| Formula | Case | Method | Remark | Result |
|---|---|---|---|---|
| amorphous In-Ga-O with In:Ga = 2:1 | In atom (bonded to 7 O; 2.80 Å from the defect) at interstitial H (charge +1; as a hydroxyl; nearest metals In at 2.3 Å, In at 2.5 Å, In at 2.8 Å, In at 2.8 Å and In at 2.8 Å) | HSE06 on r2SCAN geometries | such values missed their lab check, which had only other elements; a learned potential made the glass | indium-115 quadrupolar coupling C_Q 255 MHz |
| amorphous form of In2O3 | In atom (bonded to 6 O at 2.14 to 2.32 Å), pristine structure from quench run 5 | r2SCAN with semicore states | such values missed their lab check, which had only other elements; a learned potential made the glass | indium-115 quadrupolar coupling C_Q 66 MHz |
| In-Ga-Zn oxide (amorphous, 2:1:1 metal atomic ratio) | In atom (bonded to 5 O; 3.45 Å from the defect) at an O vacancy holding two H (charge 0; as two H on metals; the missing O was bonded to 3 In; nearest metals In at 1.9 Å, In at 2.1 Å, In at 2.3 Å, In at 3.1 Å and Ga at 3.4 Å) | HSE06 on r2SCAN geometries | such values missed their lab check, which had only other elements; a learned potential made the glass | indium-115 quadrupolar coupling C_Q -218 MHz |
| amorphous In-Zn-O with In:Zn = 5:1 | In atom (bonded to 6 O at 2.07 to 2.29 Å), pristine structure from quench run 6 | r2SCAN with semicore states | such values missed their lab check, which had only other elements; a learned potential made the glass; the sign means little, as η is near 1 | indium-115 quadrupolar coupling C_Q 277 MHz |
| amorphous In-Zn-O with In:Zn = 2:1 | In atom (bonded to 5 O; 3.37 Å from the defect) at an O vacancy holding one H (charge -1; as H on metal; the missing O was bonded to 3 In; nearest metals In at 1.7 Å, In at 1.9 Å, In at 2.2 Å, In at 3.3 Å and In at 3.7 Å) | LAK on r2SCAN geometries | such values missed their lab check, which had only other elements; a learned potential made the glass; it may ionize in a larger cell; metals trap two of the electrons, and in HSE06 such forms are almost never as stable as charge +1; the sign means little, as η is near 1 | indium-115 quadrupolar coupling C_Q -211 MHz |
| amorphous In-Ga-O with In:Ga = 1:1 | In atom (bonded to 5 O; 3.45 Å from the defect) at an O vacancy with one H 2.1 Å away (charge -1; as H on metal; the missing O was bonded to 1 In and 2 Ga; the metals nearest to the vacant site are Ga at 1.4 Å, In at 1.7 Å, Ga at 2.5 Å, Ga at 3.4 Å and Ga at 3.4 Å) | LAK on r2SCAN geometries | such values missed their lab check, which had only other elements; a learned potential made the glass; the structure isn't a minimum in HSE06; metals trap two of the electrons, and in HSE06 such forms are almost never as stable as charge +1 | indium-115 quadrupolar coupling C_Q -228 MHz |
| amorphous In-Ga-Zn oxide (In:Ga:Zn = 10:1:1) | In atom (bonded to 6 O; 3.50 Å from the defect) at an O vacancy holding two H (charge +2; as one H on metal and a hydroxyl; the missing O was bonded to 2 Ga and 1 Zn; nearest metals Ga at 1.8 Å, Zn at 1.9 Å, Ga at 2.8 Å, Ga at 3.2 Å and In at 3.5 Å) | HSE06 on r2SCAN geometries | such values missed their lab check, which had only other elements; a learned potential made the glass | indium-115 quadrupolar coupling C_Q 271 MHz |
| amorphous In-Zn-O with In:Zn = 1:2 | In atom (bonded to 5 O and 1 H; to 6 O without the defect; 2.04 Å from the defect) at an O vacancy holding one H (charge -1; as H on metal; the missing O was bonded to 3 In and 1 Zn; nearest metals In at 2.2 Å, In at 2.2 Å, Zn at 2.3 Å, In at 2.3 Å and In at 3.1 Å) | LAK on r2SCAN geometries | such values missed their lab check, which had only other elements; a learned potential made the glass; it may ionize in a larger cell; metals trap two of the electrons, and in HSE06 such forms are almost never as stable as charge +1 | indium-115 quadrupolar coupling C_Q -280 MHz |
| In-Ga-Zn oxide (amorphous, 4:1:1 metal atomic ratio) | In atom (bonded to 6 O; 3.56 Å from the defect) at an O vacancy (charge +2; the missing O was bonded to 3 In and 2 Zn; nearest metals In at 2.3 Å, Zn at 2.5 Å, In at 2.5 Å, Zn at 2.5 Å and In at 2.6 Å) | LAK on r2SCAN geometries | such values missed their lab check, which had only other elements; a learned potential made the glass; includes a lasting rearrangement of the glass | indium-115 quadrupolar coupling C_Q 90 MHz |
| amorphous form of InGaZnO4 | In atom (bonded to 5 O; to 6 O without the defect; 2.57 Å from the defect) at an O vacancy holding one H (charge -1; as H on metal; the missing O was bonded to 2 In and 2 Zn; nearest metals Zn at 1.8 Å, Zn at 2.0 Å, In at 2.1 Å, In at 2.6 Å and Zn at 3.8 Å) | HSE06 on r2SCAN geometries | such values missed their lab check, which had only other elements; a learned potential made the glass; it may ionize in a larger cell; metals trap two of the electrons, and in HSE06 such forms are almost never as stable as charge +1 | indium-115 quadrupolar coupling C_Q 298 MHz |
| In-Ga-Zn oxide (amorphous, 5:1:3 metal atomic ratio) | In atom (neighbours O at 2.05, 2.11, 2.15 and 2.18 Å; H at 1.77 Å; nearest metal Zn at 3.18 Å; 1.77 Å from the defect) at interstitial H (charge -1; as H on metal; nearest metals In at 1.8 Å, In at 2.0 Å, Zn at 2.5 Å, Zn at 2.7 Å and In at 2.9 Å) | DFT-r2SCAN | such values missed their lab check, which had only other elements; a learned potential made the glass; usually not the lowest form at this charge; the sign means little, as η is near 1 | indium-115 quadrupolar coupling C_Q -350 MHz; EFG tensor asymmetry 0.91 |
| amorphous In-Ga-O with In:Ga = 3:1 | In atom (bonded to 4 O at 2.03 to 2.08 Å), pristine structure from quench run 7 | LAK on r2SCAN geometries | such values missed their lab check, which had only other elements; a learned potential made the glass | indium-115 quadrupolar coupling C_Q -237 MHz |
| amorphous In-Zn oxide (In:Zn = 1:5) | In atom (bonded to 5 O at 2.13 to 2.23 Å), defect-free, quenched sample 4 | LAK on r2SCAN geometries | such values missed their lab check, which had only other elements; a learned potential made the glass; the sign means little, as η is near 1 | indium-115 quadrupolar coupling C_Q 127 MHz |
| In-Ga-Zn oxide (amorphous, 3:1:1 metal atomic ratio) | In atom (bonded to 5 O; 3.35 Å from the defect) at interstitial H (charge -1; as H on metal; nearest metals In at 1.9 Å, In at 2.0 Å, Zn at 2.7 Å, Ga at 2.9 Å and In at 3.4 Å) | HSE06 on r2SCAN geometries | such values missed their lab check, which had only other elements; a learned potential made the glass; usually not the lowest form at this charge | indium-115 quadrupolar coupling C_Q 165 MHz |
| amorphous In-Ga-Zn oxide (In:Ga:Zn = 5:1:6) | In atom (bonded to 4 O and 1 H; to 5 O without the defect; 2.26 Å from the defect) at an O vacancy holding one H (charge +1; as H on metal; the missing O was bonded to 3 In and 1 Ga; nearest metals Ga at 1.7 Å, In at 2.4 Å, In at 2.4 Å, In at 2.8 Å and Zn at 3.5 Å) | LAK on r2SCAN geometries | such values missed their lab check, which had only other elements; a learned potential made the glass | indium-115 quadrupolar coupling C_Q -212 MHz |
| amorphous In-Ga-Zn oxide (In:Ga:Zn = 3:2:1) | In atom (bonded to 5 O and 2 H; to 6 O without the defect; 1.96 Å from the defect) at an O vacancy holding two H (charge 0; as two H on metals; the missing O was bonded to 2 In and 1 Ga; nearest metals Ga at 2.0 Å, In at 2.0 Å, In at 2.2 Å, Ga at 3.2 Å and Ga at 3.4 Å) | HSE06 on r2SCAN geometries | such values missed their lab check, which had only other elements; a learned potential made the glass | indium-115 quadrupolar coupling C_Q -165 MHz |